First-principles data

Within HSE, Zn and Zr co-doped wurtzite GaN (8.33% and 8.33% of cation sites, respectively) (σ = 0, monodomain, single SQS configuration, Ga40Zn4Zr4N48) (remark: not checked against measurements) is found to have a piezoelectric constant e33 of 1.18 C/m², a piezoelectric constant e31 of -0.49 C/m², a piezoelectric constant e15 of -0.28 C/m² and a piezoelectric constant e31,f of a clamped film of -0.86 C/m².
Within r²SCAN, wurtzite ZnO with S on 4.17% of the anion sites (stress-free, Zn48O46S2 cell, single domain) (remark: not checked against measurements) is found to have a piezoelectric constant e33 of 1.23 C/m², a piezoelectric constant e31 of -0.61 C/m², a piezoelectric constant e15 of -0.48 C/m² and a piezoelectric constant e31,f of a clamped film of -1.22 C/m².
Within GGA-PBEsol, wurtzite AlN doped with 33.3% Lu on the cation sites (σ = 0, monodomain, single SQS configuration, Al32Lu16N48) (remark: not checked against measurements) is found to have a piezoelectric constant e33 of 2.25 C/m², a piezoelectric constant e31 of -0.74 C/m², a piezoelectric constant e15 of -0.31 C/m² and a piezoelectric constant e31,f of a clamped film of -2.09 C/m².
Within DFT-LDA, AlN in the wurtzite structure with 12.5% Mg and 12.5% Hf cation substitution and with doped and dopant-free cation planes alternating along c (no external stress, supercell composition Al36Mg6Hf6N48, one polar domain) (remark: not checked against measurements) is found to have a piezoelectric constant e33 of 1.92 C/m², a piezoelectric constant e31 of -0.65 C/m², a piezoelectric constant e15 of -0.39 C/m² and a piezoelectric constant e31,f of a clamped film of -1.51 C/m².
Within DFT-LDA, wurtzite Al0.67Sc0.33N doped with 16.7% Ga on the cation sites (single-domain (0001) epitaxial film, 0% biaxial strain, alloy modeled by one Al24Sc16Ga8N48 SQS) (remark: not checked against measurements) is found to have a piezoelectric constant e33 of 2.60 C/m², a piezoelectric constant e31 of -0.77 C/m², a piezoelectric constant e15 of -0.27 C/m² and a piezoelectric constant e31,f of a clamped film of -2.56 C/m².
polar orthorhombic (Pca21) ZrO2 with Ca on 6.25% of the cation sites and compensating vacancies on 3.12% of the O sites (stress-free, one Zr30Ca2O62 SQS, monodomain, 1 = long axis, 3 = polarization direction with fluorite as the nonpolar reference) was studied in r²SCAN (remark: not checked against measurements; the polar phase is strongly distorted), where its piezoelectric constant e33 equals 0.23 C/m², its piezoelectric constant e31 equals 1.09 C/m², its piezoelectric constant e32 equals -1.22 C/m², its piezoelectric constant e15 equals 0.16 C/m² and its piezoelectric constant e24 equals 0.89 C/m².
Within DFT-LDA, Pca2_1 ZrO2:(Gd,Ti) with 6.25% Gd and 3.12% Ti on the cation sublattice and 1.56% charge-compensating V_O on the O sublattice (stress-free, one Zr29Gd2TiO63 SQS, monodomain, 1 = long axis, 3 = polarization direction with fluorite as the nonpolar reference) (remark: not checked against measurements) is found to have a piezoelectric constant e33 of -1.46 C/m², a piezoelectric constant e31 of -0.64 C/m², a piezoelectric constant e32 of -1.45 C/m², a piezoelectric constant e15 of -0.05 C/m² and a piezoelectric constant e24 of 0.86 C/m².
polar orthorhombic (Pca21) ZrO2 with Mg on 3.12% of the cation sites and compensating vacancies on 1.56% of the O sites ((111) film at -3% biaxial strain, one quasi-random Zr31MgO63 cell, single domain, axis 1 the long one and 3 along the polarization as counted from fluorite) was studied in GGA-PBEsol (remark: not checked against measurements), where its piezoelectric constant e33 equals -2.52 C/m², its piezoelectric constant e31 equals -0.90 C/m², its piezoelectric constant e32 equals -2.16 C/m², its piezoelectric constant e15 equals -0.15 C/m² and its piezoelectric constant e24 equals 0.83 C/m².
polar orthorhombic (Pca21) ZrO2 with La on 6.25% of the cation sites and compensating vacancies on 1.56% of the O sites ((001) film at -1% biaxial strain, one quasi-random Zr30La2O63 cell, single domain, axis 1 the long one and 3 along the polarization as counted from fluorite) was studied in r²SCAN (remark: not checked against measurements), where its piezoelectric constant e33 equals -1.18 C/m², its piezoelectric constant e31 equals -1.38 C/m², its piezoelectric constant e32 equals -1.87 C/m², its piezoelectric constant e15 equals -0.23 C/m² and its piezoelectric constant e24 equals 0.75 C/m².
Zn and Ti co-doped wurtzite Al0.67Sc0.33N (2.08% and 2.08% of cation sites, respectively) (σ = 0, monodomain, single SQS configuration, Al30Sc16TiZnN48) was studied in r²SCAN+rVV10 (remark: not checked against measurements), where its piezoelectric constant e33 equals 2.66 C/m², its piezoelectric constant e31 equals -0.73 C/m², its piezoelectric constant e15 equals -0.24 C/m² and its piezoelectric constant e31,f of a clamped film equals -2.51 C/m².
Within r²SCAN, polar orthorhombic (Pca21) HfO2 with Ca on 3.12% of the cation sites and compensating vacancies on 1.56% of the O sites ((001) film at 0% biaxial strain, one quasi-random Hf31CaO63 cell, single domain, axis 1 the long one and 3 along the polarization as counted from fluorite) (remark: not checked against measurements) is found to have a piezoelectric constant e33 of -1.17 C/m², a piezoelectric constant e31 of -1.61 C/m², a piezoelectric constant e32 of -1.43 C/m², a piezoelectric constant e15 of -0.26 C/m² and a piezoelectric constant e24 of 0.57 C/m².
Zn and Zr co-doped wurtzite AlN (8.33% and 8.33% of cation sites, respectively) (single-domain (0001) epitaxial film, -3% biaxial strain, alloy modeled by one Al40Zn4Zr4N48 SQS) was studied in r²SCAN (remark: not checked against measurements), where its piezoelectric constant e33 equals 1.18 C/m², its piezoelectric constant e31 equals -0.83 C/m², its piezoelectric constant e15 equals -0.56 C/m² and its piezoelectric constant e31,f of a clamped film equals -1.19 C/m².